Compound & Case & Functional & Initial length of the I–Si bond to the surface [angstrom] & net Bader charge of the kicked iodine atom prior to recoil [e] \\
\hline
slab of Si(100)-(2×1) with each dimer atom capped by one H and 1.7 caps per nm² subsequently exchanged for I & recoil ejection of I from the surface, kick along the outward normal to the I atom, which has 1 I-Si bond to the surface and is outermost, 1.18 nm² cell at 0 K & r²SCAN & 2.48 & -0.53 \\